DFT results

Q: What does hybrid DFT (HSE06) give for a neutral La interstitial in La2Se3 (P21/m) (30-atom cell, Se-rich) (remark: doubtful: it includes the strain energy of another functional's geometry)?
A: The energy of formation is 5.06 eV.

Task: estimate the DFT (PBEsol) result for MnCa2N3(001) (#2) (17.3 Å film).
Answer: WF 3.01 eV

Q: What does r²SCAN+D3(BJ) give for hafnium at the tantalum position (Hf(Ta)) in 2H-TaS2 (#194) (1 in 8)?
A: The lattice parameter a is 3.346 Å, the lattice constant c is 12.12 Å, the mean distance between the dopant and its 6 nearest neighbours is 2.520 Å and the change in cell volume per atom is 1.726 %.

Q: What does HISS+SOC give for In2RhIr(110) (#225) (11.3 Å film) (remark: doubtful: it includes the strain energy of another functional's geometry)?
A: The E_surf is 1.34 J/m².

Task: estimate the r²SCAN+D4 result for In8Sr(100) (#139) (9.8 Å film) (remark: doubtful: the cells may differ in a second way, such as a distortion that only some of them made, so their differences needn't come from the stated change).
Answer: WF 3.93 eV

Q: What does HISS+SOC give for Al3W (#12)?
A: The DOS near E_F (about ±0.4 eV) is 0.119 states/eV per atom.

Task: estimate the DFT (PBEsol) result for YInIr2O7 (Imma).
Answer: calculated electronic band gap 0.00 eV

Q: What does r²SCAN+D3(BJ) give for a neutral native gallium interstitial (Ga(i)) in GaIn3TeSe3 (#31) (32-atom cell)?
A: The largest host-atom relaxation distance is 0.142 Å.

Q: What does MACE-MPA-0+D3(BJ) (machine-learned potential) give for a neutral vacancy on the mercury sublattice (V(Hg)) in Hg2SO4 (#13) (28-atom cell, from the pure elements)?
A: The energy of formation is 2.23 eV.

Q: What does hybrid DFT (HSE06) give for CoCs2Se2F (#164)?
A: The lattice parameter a is 3.812 Å, the lattice constant c is 11.65 Å, the mass density is 5.684 g/cm³, the mean nearest-neighbour distance is 2.708 Å and the average distance d_avg from Se to the 3 nearest atoms is 2.487 Å.

Task: estimate the optB88-vdW result for Ir8V(110) (#139) (11.4 Å film).
Answer: DOS near E_F (about ±0.2 eV) 1.129 states/eV per atom

Task: estimate the DFT-LDA result for NiHfGe(110) (#216) (12.3 Å film).
Answer: ionisation energy 4.33 eV

Q: What does r²SCAN+rVV10 give for a neutral vacancy on the germanium sublattice (V(Ge)) (site 3 of 3) in NiSrGe2 (#10) (32-atom cell)?
A: The DOS near E_F (about ±0.4 eV) is 0.491 states/eV per atom.

Q: What does hybrid DFT (HSE06) give for the (10-11) surface of Rh2AgSn4 (R-3m) (7.3 Å film) (remark: doubtful: it includes the strain energy of another functional's geometry)?
A: The E_surf is 0.83 J/m².

Q: What does DFT (r2SCAN) give for the (100) surface of SrRhNiSb2 (P4/nmm) (6.7 Å film)?
A: The DOS near E_F (about ±0.2 eV) is 0.532 states/eV per atom.

Task: estimate the PBEsol+D3 result for AuAg2K3As2 (#12).
Answer: volume per atom 25.5 Å³/atom